Calculated properties

Crystal & Space group & Case & Theory & Remark & Result & lab value \\
\hline
TiMn$_{2}$S$_{6}$ & C2/m & 2D form, 1 layer thick & r²SCAN & - & largest atomic spin magnetic moment 3.062 μ_B & - \\
YMn3Al2Ga2O12 & C2/m & - & vdW-DF-cx+U & not the ground state & largest atomic spin magnetic moment 3.870 μ_B & - \\
Sr$_{2}$OsH$_{6}$ & Fm$\bar{3}$m & Os$_\text{i}^{0}$ center, simulation box of 72 atoms & r²SCAN & doubtful & largest atomic spin magnetic moment 0.746 μ_B & - \\
FeGeOSe & Pca2$_{1}$ & - & r²SCAN+rVV10 & not the ground state & largest atomic spin magnetic moment 3.384 μ_B & - \\
ZnCrPO5 & P-1 & - & mBEEF & - & largest atomic spin magnetic moment 2.848 μ_B & - \\
uranium oxytelluride & P4/nmm & - & PBEsol+U & - & largest atomic spin magnetic moment 1.730 μ_B & ordered moment = 2.1 μB (for U, neutron diffraction) \\
Ca2LaRuO6 & R-3, rhombohedral & - & r²SCAN & - & largest atomic spin magnetic moment 2.110 μ_B; median ħω of optical transitions 6.261 eV & - \\
HfIrCoIn (110) surface & F$\bar{4}$3m & 4.5 Å thick film & DFT-LDA & - & largest atomic spin magnetic moment 0.000 μ_B & - \\